Simulation summary

vdW-DF-cx predicts that Ag3Cu3Bi2 (Pmm2) (ε_biax = +3% in the (001) plane) has a density of states within about 0.2 eV of the Fermi level of 0.345 states/eV per atom, an energy relative to the unstrained cell of 8.849 meV/atom and a mean in-plane stress, positive in tension of 2.987 GPa.

r²SCAN gives NaBiTi2O6 (C2/m) (ε_biax = -2% in the (100) plane) a longest distance from Bi to its first shell of neighbours of 2.357 Å and a strain normal to the (100) plane of 1.714 %.

r²SCAN gives TaWMoC3 (P3m1) a theoretical band gap of 0.00 eV.

SevenNet-0 (machine-learned potential) gives Fe7Pt8Pd (Cmmm) a bulk modulus of 169 GPa.

PET-OMat-S (machine-learned potential) gives Ta2Nb3TiC6 (Pm) a formation energy of -0.65 eV/atom.

PBE+D4 predicts that Ga2SiO5 (Pnma) has a formation energy of -2.19 eV/atom.

GGA-PBE predicts that PbZn3Se2Te2 (R3m) has a volume of 31.7 Å³/atom.

LDA predicts that Mo (Fm-3m) has a density of states within about 0.2 eV of the Fermi level of 1.193 states/eV per atom and a mean Fermi velocity of 5.843 10⁵ m/s.